Ba2ScAsO6 (Fm-3m, #225) was studied in PBEsol, where its compression modulus equals 160 GPa.
LaYCdZn (P4mm, #99) was studied in MACE-MPA-0 (machine-learned potential), where its compression modulus equals 47 GPa.
Within HSE06, La2NiCuGe2 (P-6m2, #187) is found to have a compression modulus of 85 GPa.
Within MACE-MPA-0 (machine-learned potential), Mg6PtIn2 (P-62m, #189) is found to have a compression modulus of 41 GPa.
Within PBEsol, Al2SnSe (I-42d, #122) is found to have a compression modulus of 51 GPa.
Sb2SeS3 (Cm, #8) was studied in PET-MAD-S 1.6+D3(BJ) (machine-learned potential), where its compression modulus equals 26 GPa.
Within HSE06, V2NP (P63/mmc, #194) is found to have a compression modulus of 240 GPa.
Within PBEsol, RbAg5 (P6/mmm, #191) is found to have a compression modulus of 63 GPa.
Co2CuAl3 (Cmmm, #65) was studied in PET-OMat-S (machine-learned potential), where its compression modulus equals 151 GPa.
Within LDA, Cd5SSe4 (R3m) is found to have a compression modulus of 58 GPa.
CsSnP (R3m, #160) was studied in MACE-MPA-0 (machine-learned potential), where its compression modulus equals 27 GPa.
Within SevenNet-0 (machine-learned potential), TaMoRuPt (Ama2, #40) (remark: doubtful: the cell is unstable against strain in DFT) is found to have a compression modulus of 254 GPa.